DFT results

PrMg (111) [Pm$\bar{3}$m]/ZrO$_{2}$ (111) [Fm$\bar{3}$m] interface by r2SCAN+rVV10 (remark: this method failed a lab check: work of separation) => work of separation 1.23 J/m^2
TaN (10$\bar{1}$1) [P$\bar{6}$2m]/Pd$_{7}$Se$_{2}$ (10$\bar{1}$) [P2$_{1}$/c] interface by r2SCAN+rVV10 => work of separation 3.00 J/m^2, smallest cross-interface atomic separation 2.07 Å, V$_{CPD}$ -0.98 eV
Fm-3m RaF2(110) on P31c Si3N4(10-10) by r2SCAN+rVV10 => work of separation 0.91 J/m^2, smallest cross-interface atomic separation 1.58 Å, interface dipole barrier -5.45 eV
MgO (100) [Fm$\bar{3}$m]/NbFeSb (100) [F$\bar{4}$3m] interface by r2SCAN+rVV10 => work of separation 1.13 J/m^2, smallest cross-interface atomic separation 1.92 Å, interface dipole barrier -0.85 eV
RuB$_{2}$ (001) [Pmmn]/TeO$_{2}$ (101) [P4$_{1}$2$_{1}$2] interface by r2SCAN+rVV10 (remark: this method failed a lab check: work of separation) => work of separation 1.51 J/m^2
In (101) [I4/mmm]/Nb$_{2}$O$_{5}$ (100) [C2/c] interface by r2SCAN+rVV10 (remark: this method failed a lab check: work of separation) => work of separation 0.55 J/m^2
CoCr$_{2}$O$_{4}$ (111) [Fd$\bar{3}$m]/RbErO$_{2}$ (0001) [R$\bar{3}$m] interface by r2SCAN+rVV10 => work of separation 0.29 J/m^2, smallest cross-interface atomic separation 2.89 Å, interface dipole barrier 3.06 eV
Pn-3m SiC2N4(110) on P-43m Cu3VS4(110) by r2SCAN+rVV10 => work of separation 0.14 J/m^2, smallest cross-interface atomic separation 1.90 Å, interface dipole barrier 0.14 eV